Simulation summary

Within r²SCAN, interstitial hydrogen at the Σ3 (111)[1-10] symmetric tilt grain boundary in NiAl with the CsCl structure (boundary loaded with 1.76 solute atoms per nm²) (remark: not checked against measurements) is found to have a segregation energy from the same sort of site in bulk NiAl (negative if bound) at the most stable site of -0.66 eV.